DFT results

According to MS-B86bl, HfTi2Te6 in P-31m has a density of states N(E) averaged over approximately EF ± 0.2 eV of 0.409 states/eV per atom. At the HSE level, Zr6WPt in I4/mmm (-0.8% uniaxial strain along [110]) shows a density of states N(E) averaged over approximately EF ± 0.2 eV of 0.795 states/eV per atom, a strain energy of 0.633 meV per atom and a σ (uniaxial, tension positive) of -1.360 GPa. At the r²SCAN level, Zr₂ZnN in R3̄m shows a density of states N(E) averaged over approximately EF ± 0.2 eV of 0.463 states/eV per atom, an average vF of 4.006 10⁵ m/s, an orientationally averaged unscreened plasma frequency of 3.925 eV, an ab-plane unscreened plasma frequency of 4.169 eV, an ωp ∥ c of 3.386 eV and an orientation-averaged ρλ product of 15.63 10⁻¹⁶ Ω m². According to optB88-vdW, GeSiC in Imm2 (-3% uniaxial strain along [100]) has a density of states N(E) averaged over approximately EF ± 0.2 eV of 0.136 states/eV per atom, a strain energy of 10.07 meV per atom and a σ (uniaxial, tension positive) of -5.915 GPa. At the r2SCAN+rVV10 level, MgNb₂Ir₃ in P4/mmm shows a density of states N(E) averaged over approximately EF ± 0.2 eV of 0.746 states/eV per atom. At the r2SCAN+SOC level, ordered Ta₀.₅Nb₀.₅Mo₄ in Cmmm (ε_biax = +2% in the (001) plane) (remark: doubtful) shows a density of states N(E) averaged over approximately EF ± 0.2 eV of 0.458 states/eV per atom and a strain energy of 14.04 meV per atom. At the optB86b-vdW level, SrPdCu₄ in P6̄m2 shows a density of states N(E) averaged over approximately EF ± 0.2 eV of 0.297 states/eV per atom. At the GGA-PBEsol level, HgAl₂PbBr₄ in C2/m shows a density of states N(E) averaged over approximately EF ± 0.2 eV of 0.156 states/eV per atom. At the r²SCAN level, Cr₄Ru in I4/m shows a density of states N(E) averaged over approximately EF ± 0.2 eV of 1.074 states/eV per atom. At the SCAN+rVV10 level, Zr₃CuPtNiAl₃ in P6̄ (remark: doubtful: the average over energy may be far from the value at the Fermi level itself, and can even change the other way) shows a density of states N(E) averaged over approximately EF ± 0.2 eV of 0.488 states/eV per atom. At the HSE level, ordered Nb₀.₅Ta₀.₅SiC₂ in P3m1 (-2.4% axial strain in the [112̄0] direction) shows a density of states N(E) averaged over approximately EF ± 0.2 eV of 0.278 states/eV per atom, a strain energy of 7.762 meV per atom and a σ (uniaxial, tension positive) of -8.829 GPa. At the r2SCAN+SOC level, FeGa in P6/mmm shows a density of states N(E) averaged over approximately EF ± 0.2 eV of 0.450 states/eV per atom, a maximum local spin moment of 2.213 μ_B and a max. abs. orbital moment on a single atom of 0.055 μ_B. At the GGA-PBEsol level, Cs₂NaCdF₆ in Fm3̄m (ε_biax = +1.2% in the (001) plane) shows a density of states N(E) averaged over approximately EF ± 0.2 eV of 0.861 states/eV per atom, a strain energy of 1.025 meV per atom and an average in-plane normal stress (+ tensile, − compressive) of 0.756 GPa. At the r²SCAN level, Ca2Cu3Sn in R-3m (on the lattice of Ca2Pt3Sn) shows a density of states N(E) averaged over approximately EF ± 0.2 eV of 0.415 states/eV per atom, an orientationally averaged unscreened plasma frequency of 4.826 eV, an ab-plane unscreened plasma frequency of 4.278 eV, an ωp ∥ c of 5.769 eV, an orientation-averaged ρλ product of 15.93 10⁻¹⁶ Ω m² and a (ρλ)_ab of 19.36 10⁻¹⁶ Ω m². According to r²SCAN, Hf₂TiMnAl₃ in P6mm (-2% axial strain in the [112̄0] direction) (remark: doubtful) has a density of states N(E) averaged over approximately EF ± 0.2 eV of 0.487 states/eV per atom, a spin polarisation near the Fermi level of 41.84 %, a maximum local spin moment of 3.393 μ_B, a strain energy of 4.097 meV per atom and a σ (uniaxial, tension positive) of -3.829 GPa. According to HSE12, HfCoNiSi₂ in I4̄m2 has a density of states N(E) averaged over approximately EF ± 0.2 eV of 0.213 states/eV per atom, a spin polarisation near the Fermi level of 12.41 % and a maximum local spin moment of 1.610 μ_B. At the rSCAN level, WC-type ZrTe (ε_biax = +2.4% in the (101̄0) plane) shows a density of states N(E) averaged over approximately EF ± 0.2 eV of 0.131 states/eV per atom, a strain energy of 14.81 meV per atom and an average in-plane normal stress (+ tensile, − compressive) of 4.133 GPa. At the GGA-PBEsol level, WTaNbRu₃ in P4mm shows a density of states N(E) averaged over approximately EF ± 0.2 eV of 0.988 states/eV per atom, a polycrystalline shear modulus in the Voigt-Reuss-Hill approximation of 69.79 GPa, an E_VRH of 192.1 GPa, an elastic constant C11 of 363.4 GPa, an elastic constant C12 of 155.0 GPa and an elastic constant C13 of 236.3 GPa. At the DFT-LDA level, PtPd in P-6m2 shows a density of states N(E) averaged over approximately EF ± 0.2 eV of 2.002 states/eV per atom, an average vF of 2.901 10⁵ m/s, an orientationally averaged unscreened plasma frequency of 6.579 eV, an ab-plane unscreened plasma frequency of 7.236 eV, an ωp ∥ c of 5.015 eV and an orientation-averaged ρλ product of 4.643 10⁻¹⁶ Ω m². At the rev-vdW-DF2 level, Co4ZrTaSi4 in Cmmm shows a density of states N(E) averaged over approximately EF ± 0.2 eV of 0.482 states/eV per atom. At the optB86b-vdW level, ScPdZnSn in F4̄3m shows a density of states N(E) averaged over approximately EF ± 0.2 eV of 0.452 states/eV per atom and an average vF of 6.272 10⁵ m/s. According to HSE, RhPd in R3̄m has a density of states N(E) averaged over approximately EF ± 0.2 eV of 0.976 states/eV per atom and an average vF of 5.439 10⁵ m/s. According to rSCAN, Pt₅CdP in P4/mmm has a density of states N(E) averaged over approximately EF ± 0.2 eV of 0.403 states/eV per atom. According to AM05, Sr2Ag in Pnnm has a density of states N(E) averaged over approximately EF ± 0.2 eV of 0.702 states/eV per atom. According to optB88-vdW, ordered ScGa₀.₅Al₁.₅ in Pmm2 has a density of states N(E) averaged over approximately EF ± 0.2 eV of 0.390 states/eV per atom. According to HISS, CoNi₃Mn₂ in P2/m (same cell size and shape as CoNi₃Al₂) (remark: doubtful: it relaxed to a cell whose proportions differ from the given one's by over 8%) has a density of states N(E) averaged over approximately EF ± 0.2 eV of 0.116 states/eV per atom, a spin polarisation near the Fermi level of 79.36 % and a maximum local spin moment of 4.068 μ_B. According to r2SCAN+SOC, ZrMo₅ in Cmmm has a density of states N(E) averaged over approximately EF ± 0.2 eV of 0.460 states/eV per atom. At the r2SCAN+SOC level, Fe₂InB₂ in Cmmm (same cell size and shape as Fe₂AlB₂) shows a density of states N(E) averaged over approximately EF ± 0.2 eV of 0.201 states/eV per atom, a maximum local spin moment of 1.522 μ_B and a max. abs. orbital moment on a single atom of 0.012 μ_B. According to r²SCAN, CaNi₂Si in R3̄m has a density of states N(E) averaged over approximately EF ± 0.2 eV of 0.550 states/eV per atom, an average vF of 5.495 10⁵ m/s, an orientationally averaged unscreened plasma frequency of 5.844 eV, an ab-plane unscreened plasma frequency of 6.969 eV, an ωp ∥ c of 2.306 eV and an orientation-averaged ρλ product of 9.652 10⁻¹⁶ Ω m². At the MS2 level, TiAuZn in P6₃/mmc shows a density of states N(E) averaged over approximately EF ± 0.2 eV of 0.575 states/eV per atom. At the GGA-PBEsol level, PbCd₄SeTe₄ in I4/mmm shows a density of states N(E) averaged over approximately EF ± 0.2 eV of 0.345 states/eV per atom, a polycrystalline shear modulus in the Voigt-Reuss-Hill approximation of 23.20 GPa, an E_VRH of 60.95 GPa, an elastic constant C11 of 82.08 GPa, an elastic constant C12 of 52.77 GPa and an elastic constant C13 of 30.19 GPa. At the DFT-LDA level, In₂BSb₃ in I4̄m2 shows a density of states N(E) averaged over approximately EF ± 0.2 eV of 0.133 states/eV per atom.